- Au4TiCu (space group Amm2), 1 + 1 superlattice: SevenNet-l3i5 (machine-learned potential) bulk modulus B0 127 GPa
- Gd2KRbS2Se2 (space group P2/m), superlattice with a 1 + 1 repeat: MACE-MPA-0 (machine-learned potential) E_f -1.81 eV atom⁻¹